Simulation summary

r2SCAN+D4 run on Bi1 Br1 Cd1 S2 [C2/m, no. 12] finished: min. optical phonon freq. at Γ (imag. as negative) = 33.04 1/cm, mean high-frequency relative permittivity = 7.529, directionally averaged long-wavelength refractive index = 2.744
DFT (PBEsol) run on Cl4 Cs2 F2 Ge1 [I4/mmm, no. 139], (001) in-plane biaxial strain of +3% finished: energy relative to the unstrained structure = 1.901 meV atom⁻¹, mean in-plane stress (negative in compression) = 0.344 GPa
DFT (PBEsol) run on Fe1 La1 Sr1 [Cmcm, no. 63] finished: polycrystalline longitudinal elastic wave velocity v_l = 2.697 km/s, transverse acoustic velocity v_T in polycrystalline form = 1.506 km/s, Debye temperature from elastic constants = 158.2 K
r2SCAN meta-GGA run on CaCdOSe [P63mc] finished: static ε_r = 11.7